Relaxed structures from a DFT study of C on Te's site beside a vacancy of Te in the same plane in free-standing monolayer 2H-MoTe2

They can include metastable forms and reference structures, such as a clean host or a free molecule. Learned potentials proposed many of the starting structures, and made any amorphous part.

A slab (CMo36Te70, charge -1, net moment 1 μB), relaxed in rev-vdW-DF2:
107
Lattice="21.2289 0 0 -10.6145 18.3848 0 0 0 20" pbc="T T F"
Te 0.003 2.007 7.916
Te -1.798 5.104 8.069
Te 3.574 2.033 8.302
Te 17.715 2.053 8.282
Te 1.713 5.135 8.293
Te 0.004 8.149 8.33
Te -3.556 8.167 8.328
Te -8.836 17.343 8.344
Te 8.835 17.355 8.339
Te 7.091 2.048 8.424
Te 14.17 2.057 8.415
Te 5.275 5.118 8.423
Te 12.38 5.115 8.445
Te 15.937 5.14 8.353
Te 3.525 8.158 8.432
Te 14.14 8.172 8.424
Te -5.311 11.231 8.419
Te -1.762 11.247 8.394
Te 1.776 11.231 8.428
Te -7.067 14.287 8.414
Te -3.526 14.299 8.421
Te 0.016 14.306 8.434
Te 7.072 14.293 8.447
Te 10.607 14.288 8.414
Te -5.278 17.351 8.379
Te -1.748 17.369 8.433
Te 1.783 17.372 8.442
Te 5.311 17.369 8.403
Te 10.626 2.055 8.452
Te 8.832 5.113 8.469
Te 7.06 8.166 8.473
Te 10.6 8.169 8.473
Te 5.302 11.223 8.471
Te 8.833 11.226 8.469
Te 12.375 11.231 8.452
Te 3.547 14.298 8.455
Mo -1.536 3.085 9.898
Mo -0.014 0.193 10.035
Mo 1.603 2.971 9.966
Mo -0.205 6.032 10.02
Mo -3.38 6.09 10.04
Mo 3.54 0.011 10.138
Mo 16.012 3.104 10.144
Mo -1.773 9.148 10.139
Mo 14.187 0.019 10.23
Mo 17.732 0.051 10.15
Mo 5.268 3.058 10.19
Mo 12.416 3.074 10.246
Mo 3.44 6.087 10.198
Mo 14.186 6.132 10.219
Mo -5.286 9.165 10.204
Mo 1.733 9.158 10.207
Mo -3.533 12.244 10.218
Mo 0.001 12.246 10.227
Mo -7.068 12.256 10.24
Mo -5.306 15.328 10.216
Mo -1.761 15.321 10.236
Mo 5.322 15.35 10.247
Mo 12.377 15.326 10.194
Mo 8.864 15.356 10.21
Mo -3.543 18.382 10.222
Mo 10.628 0.007 10.251
Mo 8.84 3.061 10.259
Mo 7.035 6.116 10.267
Mo 10.617 6.123 10.274
Mo 5.276 9.17 10.272
Mo 8.831 9.188 10.285
Mo 12.39 9.19 10.261
Mo 3.527 12.248 10.263
Mo 7.073 12.262 10.274
Mo 10.609 12.267 10.258
Mo 1.777 15.329 10.253
C -0.035 2.098 10.767
Te 17.985 2.221 11.841
Te 3.358 2.072 11.9
Te 1.462 4.942 11.866
Te 16.111 5.125 11.936
Te -0.084 7.996 11.928
Te -8.919 17.482 11.908
Te 8.924 17.513 11.944
Te 7.021 2.042 12.029
Te 14.268 2.089 12.004
Te 5.198 5.072 12.026
Te -3.456 8.047 11.953
Te 3.457 8.104 12.037
Te 14.196 8.157 12.041
Te -5.284 11.202 12.027
Te -1.768 11.165 11.996
Te 1.738 11.186 12.041
Te -7.085 14.329 12.025
Te -3.543 14.291 12.028
Te 0.001 14.287 12.045
Te 10.622 14.348 12.036
Te 7.104 14.35 12.049
Te -5.352 17.39 12.004
Te -1.776 17.368 12.042
Te 1.804 17.386 12.05
Te 5.387 17.438 12.019
Te 10.637 2.052 12.056
Te 8.823 5.098 12.071
Te 12.438 5.109 12.056
Te 7.043 8.152 12.084
Te 10.622 8.167 12.08
Te 5.289 11.226 12.075
Te 8.846 11.247 12.082
Te 12.394 11.246 12.06
Te 3.553 14.313 12.057

A slab (CMo36Te70, charge -2), relaxed in rev-vdW-DF2:
107
Lattice="21.2289 0 0 -10.6145 18.3848 0 0 0 20" pbc="T T F"
Te 0.016 1.993 7.901
Te -1.799 5.07 8.102
Te 3.577 2.036 8.313
Te 17.712 2.059 8.307
Te 1.714 5.127 8.321
Te 7.09 2.044 8.439
Te 14.164 2.053 8.421
Te 5.28 5.117 8.431
Te 15.935 5.144 8.379
Te 0 8.129 8.366
Te -3.551 8.16 8.356
Te 3.523 8.161 8.446
Te 14.141 8.176 8.443
Te -5.307 11.229 8.443
Te -1.761 11.241 8.416
Te 1.773 11.227 8.45
Te -7.066 14.287 8.432
Te -3.526 14.297 8.442
Te 10.609 14.289 8.434
Te -8.841 17.341 8.365
Te -5.281 17.35 8.396
Te -1.75 17.365 8.449
Te 5.315 17.372 8.417
Te 8.846 17.364 8.354
Te 10.623 2.05 8.466
Te 8.834 5.11 8.483
Te 12.382 5.113 8.464
Te 7.059 8.169 8.492
Te 10.602 8.171 8.492
Te 5.302 11.229 8.489
Te 8.833 11.23 8.488
Te 12.377 11.235 8.474
Te 0.015 14.302 8.453
Te 3.546 14.299 8.473
Te 7.075 14.302 8.467
Te 1.782 17.368 8.46
Mo -1.473 3.036 9.924
Mo 1.606 2.958 9.978
Mo -0.003 0.22 10.052
Mo -0.219 6.016 10.057
Mo -3.376 6.092 10.067
Mo 3.543 0.012 10.152
Mo 14.185 0.019 10.243
Mo 17.733 0.043 10.163
Mo 5.277 3.061 10.204
Mo 15.97 3.115 10.164
Mo 3.467 6.094 10.211
Mo 14.181 6.14 10.239
Mo -5.285 9.164 10.226
Mo -1.774 9.151 10.167
Mo 1.733 9.154 10.228
Mo -3.529 12.244 10.24
Mo -0.001 12.246 10.248
Mo -5.305 15.329 10.235
Mo 12.381 15.316 10.215
Mo 8.87 15.357 10.23
Mo -3.543 18.378 10.237
Mo 10.625 0.004 10.266
Mo 8.84 3.057 10.272
Mo 12.411 3.064 10.26
Mo 7.038 6.112 10.279
Mo 10.616 6.122 10.29
Mo 5.272 9.176 10.288
Mo 8.832 9.191 10.302
Mo 12.392 9.193 10.281
Mo 3.526 12.25 10.281
Mo -7.064 12.259 10.261
Mo 7.072 12.267 10.291
Mo 10.608 12.269 10.277
Mo -1.76 15.319 10.255
Mo 1.776 15.325 10.27
Mo 5.318 15.353 10.263
C -0.012 2.101 10.848
Te 17.974 2.232 11.826
Te 3.358 2.076 11.915
Te 1.496 4.934 11.879
Te -8.922 17.484 11.923
Te 7.02 2.039 12.043
Te 14.255 2.084 12.025
Te 5.207 5.071 12.041
Te 16.102 5.129 11.957
Te -3.454 8.045 11.982
Te -0.085 7.985 11.954
Te -5.281 11.201 12.048
Te -1.766 11.166 12.021
Te -7.082 14.33 12.048
Te -3.543 14.293 12.046
Te -5.356 17.394 12.02
Te 5.391 17.442 12.033
Te 8.935 17.524 11.96
Te 10.633 2.048 12.071
Te 8.823 5.095 12.084
Te 12.435 5.104 12.069
Te 3.459 8.102 12.054
Te 7.041 8.151 12.095
Te 10.622 8.167 12.095
Te 14.194 8.159 12.063
Te 1.738 11.184 12.06
Te 5.289 11.229 12.092
Te 8.844 11.25 12.099
Te 12.395 11.249 12.078
Te 0 14.286 12.064
Te 3.553 14.315 12.074
Te 7.106 14.358 12.064
Te 10.624 14.35 12.056
Te -1.777 17.367 12.058
Te 1.804 17.384 12.064
